Simulation summary

HSE06 hybrid DFT gives ErV3O9 in C2/c (remark: 4f levels left out) a computed band-gap energy of 4.26 eV.

r²SCAN+rVV10 predicts that Ag2PdCs2 in No. 166 has a crystal density of 4.73 g/cm³, an energy relative to the most stable decomposition products of 56 meV atom⁻¹, a cohesive energy of 2.46 eV atom⁻¹ and a density of states at the Fermi level of 0.31 per eV per atom.

r2SCAN meta-GGA predicts that V2ZrSe4 in No. 12 has a largest local moment of 2.23 Bohr magnetons, a magnetisation μ0M of 0.00 T and an E(lowest non-FM order) − E(FM) of -117 meV per magnetic atom.

HSE06 hybrid DFT predicts that Ga5P3Te3 in No. 25 has a computed band-gap energy of 0.34 eV.

r²SCAN, against HSE06's band edges gives Pd on Ga's site in CaGa2O4 in P21/c a position of the defect's donor level below E_CBM of 2.86 eV, an acceptor transition level relative to the valence band maximum of 3.40 eV and a distance of the deepest charge transition level from the closer band edge of 2.02 eV.

r2SCAN meta-GGA gives TiSn2O6 in P-421m a formation enthalpy of -2.32 eV atom⁻¹.

r²SCAN+rVV10, against HSE06's band edges predicts that an interstitial nitrogen atom (N(i)) in 3R-MoSe2 has a position of the defect's donor level below E_CBM of 1.19 eV, an acceptor transition level relative to the valence band maximum of 0.21 eV and a distance of the deepest charge transition level from the closer band edge of 0.21 eV.

r²SCAN+rVV10 predicts that Ag3NbTe4 in P-43m has a crystal density of 6.03 g/cm³, an energy relative to the most stable decomposition products of 5 meV atom⁻¹ and a cohesive energy of 3.52 eV atom⁻¹.

r2SCAN meta-GGA gives a neutral Ta vacancy in Li3TaO4 in P2/c a total magnetic moment difference (cell with one vacancy minus perfect cell) of 1 Bohr magnetons.

r2SCAN meta-GGA gives the Pd5MnSi (001) surface in No. 123 a r²SCAN ΔE_ads(O) of 0.17 eV, an energy of adsorption of CO (r²SCAN meta-GGA) of -1.21 eV and a ΔE(O*) − ΔE(CO*) computed with r2SCAN of 1.382 eV.

the study of adsorption in HSE06 (starting from r²SCAN+rVV10's structures) gives the 1T-ZrS2 (0001) surface (remark: at this coverage) a hybrid-DFT (HSE06) adsorption energy for *H of 0.96 eV.

r2SCAN meta-GGA gives V15TaTi8O56 in No. 146 a mean atomic volume of 15.7 Å³ per atom.

r2SCAN meta-GGA predicts that the Ti7GaZn8F48 (01-12) surface in No. 148 has a specific surface energy of 0.34 J/m^2.

r²SCAN+rVV10 gives the Hg4Cs3 (001) surface in No. 12 (remark: perhaps lowered by a distortion) a specific surface energy of 0.19 J/m^2.

r2SCAN meta-GGA predicts that the Lu2BaO4 (001) surface in No. 62 (remark: about 1.8 eV less on a face of like energy) has an EA (semi-local DFT) of 1.29 eV and a VBM depth below vacuum (semi-local functional) of 4.83 eV.

HSE06+D3 predicts that Bi2TeS2 in No. 160 has a computed direct gap Eg^dir of 0.90 eV, a computed Eg^SOC of 0.00 eV, a crystal density of 7.52 g/cm³ and an energy relative to the most stable decomposition products of 24 meV atom⁻¹.